First-principles data

r2SCAN run on Hf3As in C2/c, no. 15 finished: magnetic moment per atom = 0.00 μB per atom
r2SCAN run on HfTaN3 in Cmcm, no. 63 finished: magnetic moment per atom = 0.00 μB per atom